2H-molybdenum disulfide (P63/mmc, no. 194), Cl–N complex (Cl_{S}–N_{S}), C_3v-symmetric center with charge 0, 2H host at measured lattice parameters by GGA-PBEsol -> mean separation of the defect's nitrogen atom from 3 neighbouring molybdenum atoms 1.989 Å